Computed values

Ag2HgGeSe3Te (Cm); SG4; enthalpy of formation: -0.12 eV atom⁻¹
orthorhombic Ca2IrRhZn4 (Amm2, No. 38); PET-OMAD-S (machine-learned potential); enthalpy of formation: -0.36 eV atom⁻¹
tetragonal Ca2BiI (P4/mmm, No. 123); PET-OMat-S (machine-learned potential); enthalpy of formation: -1.11 eV atom⁻¹
tetragonal MgAu5P (P4/mmm, No. 123); SevenNet-l3i5 (machine-learned potential); enthalpy of formation: -0.16 eV atom⁻¹
rhombohedral Nb3Si4C7 (R3m, No. 160); DFT (PBEsol); enthalpy of formation: 0.03 eV atom⁻¹
tetragonal Fe7Co3PdNi3 (P4mm, No. 99); r2SCAN meta-GGA (remark: doubtful: it relaxed to a cell whose proportions differ from the given one's by over 8%); enthalpy of formation: -0.10 eV atom⁻¹
hexagonal YScCTe (P63mc, No. 186); r2SCAN meta-GGA; enthalpy of formation: -1.08 eV atom⁻¹
tetragonal Au9ZnGa2 (P4/mmm, No. 123); DFT-LDA; enthalpy of formation: -0.08 eV atom⁻¹